| crystal | symmetry | system | method | ionization potential [eV] |
|---|---|---|---|---|
| NbO2(100) surface | No. 88 | terminated by O over O and Nb, from the bulk band edges | HSE06 | 5.6 |